Simulation summary

amorphous-phase InGaZnO4, Ga atom (neighbours O at 1.86, 1.90, 1.92, 1.97 and 2.19 Å; nearest metal Ga at 2.75 Å; 4.51 Å from the defect) at an O vacancy holding one H (charge 0; as H on metal; the missing O was bonded to 2 Ga and 1 Zn; nearest metals Ga at 1.7 Å, Ga at 1.8 Å, Zn at 2.0 Å, Zn at 3.8 Å and In at 3.8 Å) | DFT (r2SCAN) (remark: a learned potential made the glass; it may ionize in a larger cell; this form is never the stable one in HSE06) | s-like net spin within the atom's PAW radius 0.002 electrons | p spin population ρp inside the atom's PAW sphere 0.001 electrons | on-site d spin population (PAW sphere) 0.001 electrons